First-principles data

compound; system; theory; remark; result
gaseous Mo(Me-amd)⁻; septet, anion of: (N,N'-dimethylacetamidinato)molybdenum; ωB97M-V//ωB97X-D3(BJ); "the triplet is spin-contaminated, so the true gap may differ much; a ground state's spin is unsure"; electronic energy of the triplet relative to the septet 0.71 eV
gaseous Mo(EtCp)⁻; septet, anion of: (ethylcyclopentadienyl)molybdenum; r2SCAN-D4//ωB97X-D3(BJ); -; electronic energy of the triplet relative to the septet 0.78 eV
gaseous Mo(iPrCp)⁻; septet, anion of: (isopropylcyclopentadienyl)molybdenum; ωB97M-V//ωB97X-D3(BJ); -; "electronic energy of the triplet relative to the septet 0.62 eV; electronic energy of the quintet relative to the septet 0.62 eV"